compound, symmetry, system, measured, method, remark, result
BeZnS2, Cm, -, -, r²SCAN, -, CBM effective mass 0.40 mₑ
NaAg3TiS4, P-43m, -, -, PET-OMat-S (machine-learned potential), -, G_Hill 12.15 GPa; Hill-averaged Young's modulus 32.55 GPa; elastic modulus C11 58.01 GPa; elastic modulus C12 21.86 GPa; elastic modulus C44 9.26 GPa; isotropic Poisson ratio (VRH) 0.340
FrInTe2, P63/mmc, -, -, HSE12s, -, calculated VBM–CBM gap 1.1 eV
Ni2Al, Cmc21, at 5 GPa, -, LDA, -, volume per atom 11 Å³ per atom
Ge3Sb2SeTe5, R3m, -, -, rVV10, -, elastic modulus C33 39.05 GPa; elastic modulus C44 24.23 GPa; isotropic Poisson ratio (VRH) 0.268
TiSn2S4Se2, P-3m1, -, -, HISS, -, calculated lowest direct band-gap energy E_dir 1.419 eV
TiWCN, Pmn21, -, -, r²SCAN, -, volume per atom 10 Å³ per atom
MgHg3O4, I4/mmm, -, -, LDA, -, volume per atom 13 Å³ per atom
Mo3B2, P4/mbm, -, -, SOGGA, -, volume per atom 11 Å³ per atom
K2PtSeS, C2/c, -, -, HISS, -, calculated VBM–CBM gap 2.7 eV
YZrCu2Al2, P-6m2, -, -, r²SCAN, -, calculated VBM–CBM gap 0.0 eV
manganese diselenide (MnSe2), P63/mmc, -, "MnSe2 (pyrite, Pa-3): ordered moment 5 μB (for Mn)", LDA, not the ground state, spin polarisation near the Fermi level -43.54 %; maximum site-projected spin moment 2.507 μ_B
magnesium boron nitride (Mg3BN3), P63/mmc, "+3% uniaxial strain along [1-100], other dimensions held", -, SCAN0, -, calculated lowest direct band-gap energy E_dir 3.177 eV
Pb2Sb2O4BrCl, Amm2, -, -, GGA-PBEsol, -, ε_∞ (isotropic average) 6.193; orientationally averaged refractive index in the long-wavelength limit 2.489
ScGe2InSe5, P3m1, on the lattice of ScGe2BiSe5, -, HSE12s, -, calculated VBM–CBM gap 0.0 eV
RhPd2Sn, P4/mmm, -, -, r²SCAN+rVV10, -, heat of formation -0.4 eV/atom
Ag2Ga2S3Te, P3m1, -, -, HISS+SOC, -, calculated VBM–CBM gap 0.0 eV
RuPSe, P21/c, -, -, PET-OMAD-S (machine-learned potential), -, G_Hill 104.4 GPa; Hill-averaged Young's modulus 256.7 GPa; isotropic Poisson ratio (VRH) 0.230; polycrystalline P-wave velocity 6.390 km s⁻¹; transverse elastic wave velocity in the polycrystal 3.784 km s⁻¹; θ_D^el 495.0 K
Rb3SO4F, P-43m, -, -, vdW-DF3-opt2, -, calculated lowest direct band-gap energy E_dir 4.556 eV
Zn3CdO8, R-3, -, -, r²SCAN, doubtful, CBM effective mass 1.39 mₑ
Cd5S4Te, I-4m2, -, -, r²SCAN, -, mass per unit volume 5.000 g/cm³; ⟨d_NN⟩ 2.583 Å; unit-cell edge length a 4.273 Å; unit-cell parameter c 29.75 Å; mean bond length between the Cd site and its 4 nearest neighbours 2.606 Å
YScInN3, P2/m, -, -, AM05, -, calculated lowest direct band-gap energy E_dir 1.188 eV
Ba2SrMgS4, Cmmm, -, -, PET-OMat-S (machine-learned potential), -, G_Hill 21.97 GPa; Hill-averaged Young's modulus 55.15 GPa; isotropic Poisson ratio (VRH) 0.255; polycrystalline P-wave velocity 4.276 km s⁻¹; transverse elastic wave velocity in the polycrystal 2.451 km s⁻¹; θ_D^el 263.2 K
La3YS4, Cmmm, -, -, GGA-PBEsol, -, lowest Γ-point phonon frequency excluding acoustic modes (imaginary reported as negative) 88.45 cm^-1; EPC constant λ 0.403; conduction-electron mean free path at room temperature 7.253 nm
Zr2GaN, R-3m, -, -, GGA-PBEsol, -, volume per atom 16 Å³ per atom
KC2O2, C2/m, on the lattice of RbC2O2, -, DD-PBE0, -, calculated lowest direct band-gap energy E_dir 6.391 eV
Ba2SCl2, P-3m1, -, -, optB88-vdW, -, K_0 35 GPa
Mn2FeSn, F-43m, -, -, PET-OMat-S (machine-learned potential), -, K_0 114 GPa
Cs2CuAuO4, Amm2, -, -, MACE-MPA-0+D3(BJ) (machine-learned potential), doubtful: it relaxed to a cell whose proportions differ from the given one's by over 8%, volume per atom 23 Å³ per atom
BaCu2Al, R-3m, -, -, HSE, -, volume per atom 24 Å³ per atom
Ga3BAs4, P-4m2, on the lattice of Ga3BP4, -, r²SCAN, -, lowest Γ-point phonon frequency excluding acoustic modes (imaginary reported as negative) 53.53 cm^-1
TiTaNbC3, P-3m1, -, -, PET-OMat-S (machine-learned potential), without LO-TO splitting, highest Γ-point phonon frequency 681 cm^-1